[HSE06] Cu2HgSiO4 (space group Pmn21): calculated band gap = 0.23 eV
[N12] triclinic Ca2AlCrF10 (space group P-1, #2), at 3 gigapascals: calculated band gap = 2.10 eV
[HSE06] rhombohedral Mn2S3 (space group R-3c, #167), at 1.5 gigapascals: calculated band gap = 0.00 eV
[HSE06] trigonal Ta2Re2S3Te5 (space group P3m1, #156): calculated band gap = 0.00 eV
[evGW@r²SCAN] trigonal MnN2S2 (space group P-3m1, #164): calculated band gap = 1.66 eV
[HSE06+D3(BJ)] monoclinic C29H23OP (space group Cc, #9), at 2 gigapascals (remark: doubtful: the cell isn't fully relaxed): calculated band gap = 4.46 eV
[LDA] hexagonal La2O2S (space group P-3m1), -1% uniaxial strain along [1-100]: calculated band gap = 2.79 eV
[HSE06+D3] rhombohedral SnSe2 (space group R-3m, #166): calculated band gap = 1.15 eV; vs lab value: SnSe2 (CdI2 type (C6), P-3m1): band gap 1.0 eV (indirect)
[HSE06+D3(BJ)] trigonal Pd3TeS3Se2 (space group P3m1, #156): calculated band gap = 0.00 eV
[HSE06] CaSeO3 (space group P21/c), +1.5% biaxial strain in the (010) plane: calculated band gap = 5.77 eV
[HSE06] cubic Pd7Pb (space group Fm-3m, #225): calculated band gap = 0.00 eV
[MGGAC] tetragonal La4Ga2O (space group I4/mmm, #139): calculated band gap = 0.00 eV
[optB88-vdW] cubic FeIrMnGa (space group F-43m, #216): calculated band gap = 0.00 eV
[TM] orthorhombic AgPS (space group Pnma, #62), at 1 gigapascals: calculated band gap = 0.18 eV
[r2SCAN] GaBr2 (space group Cm), on the lattice of GaI2: calculated band gap = 3.84 eV
[PBEsol+DMFT] monoclinic PdNb2S6 (space group C2/m, #12): calculated band gap = 0.00 eV